Computed values

formula  space group  theory  atomic volume [Å³ per atom]
rhombohedral InAl<sub>3</sub>P<sub>3</sub>Sb  R3m  r2SCAN meta-GGA  23.9
tetragonal KNaTa<sub>2</sub>O<sub>6</sub>  P4/mmm  r2SCAN meta-GGA  12.5
Ti3Fe3As2P  P-6  mBEEF  12.6
hexagonal Fe<sub>6</sub>GeGa  P-6m2  GGA-PBEsol  11.5
AcSCl  F-43m  HSE06 hybrid DFT  29.1
orthorhombic LaYScGa<sub>2</sub>  F222  PET-MAD-S 1.6 (machine-learned potential)  25.7
rhombohedral CoCu<sub>6</sub>Al  R-3m  GGA-PBEsol  11.6
Cu8GaSiGe  Imm2  GGA-PBEsol  12.4
monoclinic Al<sub>5</sub>N<sub>2</sub>PSbAs  Cm  SevenNet-l3i5 (machine-learned potential)  17.2
LaPtPd4  Cmmm  SG4  17.9
La2Ta4SiGe3C2  I4mm  PET-MAD-S 1.6 (machine-learned potential)  17.8
orthorhombic Ir<sub>3</sub>Ni  Pmmm  r2SCAN meta-GGA  13.4